triclinic Cd<sub>3</sub>MnFe<sub>4</sub>Ga<sub>4</sub>S<sub>16</sub> [#1] was studied in DFT (r2SCAN) (remark: the magnetic order is undecided), where its maximum atomic magnetic moment μ<sub>max</sub> equals 4.12 μB, its μ<sub>0M</sub> equals 0.09 T and its ferromagnetic stabilization energy relative to the lowest competing magnetic order equals -443 meV per magnetic atom. tetragonal VCr<sub>2</sub>Cu [#123] was studied in DFT (r2SCAN), where its maximum atomic magnetic moment μ<sub>max</sub> equals 2.70 μB, its μ<sub>0M</sub> equals 0.82 T and its absolute value of the spin polarization at E<sub>F</sub> equals 54 %. Ba2MnF7 [I4cm] was studied in r2SCAN+U, where its magnetic moment equals 0.00 μB/atom. Zr3Mn2GaN [Fd-3m] (double counting: fixed, bands: r2scan, kelvin: 600) was studied in r2SCAN+DMFT at 600 K with a fixed double counting, where its magnetic-ion character at the poorer band edge in DMFT, set to 0 if gapless or if a wide band determines the gap equals 0.00 %.